Simulation summary

Calculations on the (100) Mg2HfGa5 surface (I4/mmm, #139) (10.0 Å thick) with HISS yield a DOS within ~0.2 eV of EF of 0.350 states/eV per atom.

With BEEF-vdW, we obtain for the (100) BaPdSn3 surface (I4mm, #107) (4.9 Å thick) a DOS within ~0.2 eV of EF of 0.857 states/eV per atom.

With rVV10, we obtain for a two-dimensional crystal of Ti2Sn2SSe7 (Cm, #8) (2-layer stack) a DOS within ~0.2 eV of EF of 0.236 states/eV per atom.

Calculations on the (010) Sc3AsTe surface (P21/m, #11) (3.9 Å thick) with TM yield a DOS within ~0.2 eV of EF of 1.075 states/eV per atom.

Calculations on the (100) Y4CS3 surface (I4/mmm, #139) (13.4 Å thick) with vdW-DF3-opt2 yield a DOS within ~0.2 eV of EF of 0.375 states/eV per atom.

Calculations on the (100) Zn7Al surface (I4/mmm, #139) (9.7 Å thick) with DFT (PBEsol) yield a DOS within ~0.2 eV of EF of 0.349 states/eV per atom.

With DFT (PBEsol), we obtain for the (110) NbRu5Al4 surface (P4/mmm, #123) (6.4 Å thick) a DOS within ~0.2 eV of EF of 1.076 states/eV per atom.

With DFT-LDA, we obtain for a (110) film of PtCuAl (about 8 Å thick) a DOS within ~0.2 eV of EF of 0.382 states/eV per atom.

With r2SCAN meta-GGA, we obtain for a thin film exposing the (110) face of Sr2Ir (t ≈ 8 Å, outermost Ir atoms replaced with Pt) (remark: doubtful) a DOS within ~0.2 eV of EF of 0.566 states/eV per atom.

With HISS, we obtain for the (100) Sc2Co2Si surface (Immm, #71) (3.8 Å thick) a DOS within ~0.2 eV of EF of 0.580 states/eV per atom.

Calculations on the (110) MgZr4Rh5 surface (P4/mmm, #123) (9.2 Å thick) with r2SCAN meta-GGA yield a DOS within ~0.2 eV of EF of 0.522 states/eV per atom.

With r²SCAN+SOC, we obtain for TiTaSi (P4/nmm, #129) a DOS within ~0.2 eV of EF of 0.520 states/eV per atom.

Calculations on a thin film exposing the (0001) face of AsTe2 (≈11-Å-thick layer) with PBEsol+D3(BJ) yield a DOS within ~0.2 eV of EF of 1.131 states/eV per atom.

Calculations on the (110) Y5IrZn4 surface (P4/mmm, #123) (7.4 Å thick) with r2SCAN meta-GGA yield a DOS within ~0.2 eV of EF of 0.801 states/eV per atom.

Calculations on InBi3Te4 (I4/mmm, #139) with r2SCAN meta-GGA yield a DOS within ~0.2 eV of EF of 0.501 states/eV per atom.

Calculations on Ca3Pd2Au (P4/mmm, #123) with SCAN+rVV10 (remark: doubtful) yield a DOS within ~0.2 eV of EF of 0.382 states/eV per atom.

With DFT (PBEsol), we obtain for the (110) TiPdNiAl surface (F-43m, #216) (8.5 Å thick) a DOS within ~0.2 eV of EF of 0.761 states/eV per atom.

Calculations on Sc2SnN (P63/mmc, #194) with MS0 yield a DOS within ~0.2 eV of EF of 0.303 states/eV per atom.

With HSE06 hybrid DFT, we obtain for a thin film exposing the (110) face of MgSc3Pd2 (t ≈ 12 Å, outermost Mg atoms replaced with Cd) a DOS within ~0.2 eV of EF of 0.582 states/eV per atom.

With HSE06 hybrid DFT, we obtain for the (001) Ru5AuGa6 surface (Immm, #71) (12.7 Å thick) a DOS within ~0.2 eV of EF of 0.315 states/eV per atom.

Calculations on the (11-20) surface of Y2CuAl3 (P3m1) (8.9 Å film) with HSE06 hybrid DFT yield a DOS within ~0.2 eV of EF of 0.518 states/eV per atom.

Calculations on MgLaCu2 (P63/mmc, #194) with HSE03 yield a DOS within ~0.2 eV of EF of 0.655 states/eV per atom.

Calculations on the (110) RuPtNi3Al5 surface (P4mm, #99) (4.2 Å thick) with DFT (PBEsol) (remark: doubtful) yield a DOS within ~0.2 eV of EF of 0.618 states/eV per atom.

Calculations on the (11-20) surface of ScHfP2 (R-3m) (12.9 Å film) with r²SCAN+SOC yield a DOS within ~0.2 eV of EF of 0.430 states/eV per atom.

Calculations on ScPtAg (P4/nmm, #129) with DFT-LDA yield a DOS within ~0.2 eV of EF of 0.529 states/eV per atom.

Calculations on the (100) surface of BaCuAlSi2 (I-4m2) (4.3 Å film) with HSE06 hybrid DFT yield a DOS within ~0.2 eV of EF of 0.369 states/eV per atom.

Calculations on GaAl2PAs2 (Immm, #71) with HSE06 hybrid DFT yield a DOS within ~0.2 eV of EF of 0.307 states/eV per atom.

With HSE06 hybrid DFT, we obtain for the (001) VPt5Ni6 surface (Immm, #71) (16.9 Å thick) a DOS within ~0.2 eV of EF of 0.783 states/eV per atom.

Calculations on the (10-10) Pd6Ge2Sb surface (P-62m, #189) (18.5 Å thick) with DFT (PBEsol) yield a DOS within ~0.2 eV of EF of 0.239 states/eV per atom.

With DFT (PBEsol), we obtain for Mn4GaAl (Cmmm, #65) a DOS within ~0.2 eV of EF of 0.948 states/eV per atom, a polycrystalline shear modulus in the Voigt-Reuss-Hill approximation of 124.5 GPa, a polycrystalline Young's modulus (Hill) of 316.3 GPa, a Hill-averaged Poisson ratio of 0.270, a vL (polycrystal) of 7.124 km s⁻¹ and a shear sound speed (polycrystalline) of 3.997 km s⁻¹.

Calculations on the (100) Ni5Al3 surface (Pbam, #55) (4.9 Å thick) with r2SCAN meta-GGA yield a DOS within ~0.2 eV of EF of 0.769 states/eV per atom.

With HSE06 hybrid DFT, we obtain for a thin film exposing the (110) face of PtAuGa2 (≈9-Å-thick layer, indices in the ordered crystal's lattice basis) a DOS within ~0.2 eV of EF of 0.245 states/eV per atom.